Computed values

Crystal, Space group, Functional, Lowest ω_opt(Γ) (< 0 if imaginary) [cm-1]
SnHfSSe3, P3m1, PET-OMat-S+D3(BJ) (machine-learned potential), 26.56